[GGA-PBEsol] Ir self-diffusion along the Σ11 (113)[1-10] symmetric tilt grain boundary in fcc Ir (remark: the same calculation in r2SCAN missed its lab check): formation energy of an Ir vacancy, E_f^vac = 1.67 eV, formation energy of the Ir self-interstitial atom (SIA) = 6.27 eV